Q: What does LAK on r2SCAN geometries give for an O atom (neighbours Ga at 1.89 Å (which has 4 O), Ga at 2.08 Å (5 O), In at 2.27 Å (6 O), In at 2.31 Å (4 O); 2.75 Å from the defect) at an O vacancy holding one H (charge 0; as H on metal; the missing O was bonded to 1 In, 1 Ga and 1 Zn; nearest metals Ga at 1.8 Å, Zn at 2.1 Å, In at 2.5 Å, Zn at 2.7 Å and Zn at 3.2 Å) in amorphous InGaZnO4 (remark: not checked against measurements; a learned potential made the glass; it may ionize in a larger cell; this form is never the stable one in HSE06)?
A: The Fermi contact coupling A$_{iso}$ of ¹⁷O is -83.0 MHz, the principal ¹⁷O HFCC (smallest in magnitude) is -74.0 MHz, the intermediate-magnitude principal value of the ¹⁷O hyperfine tensor is -74.0 MHz and the principal ¹⁷O hyperfine coupling constant of largest magnitude is -102 MHz.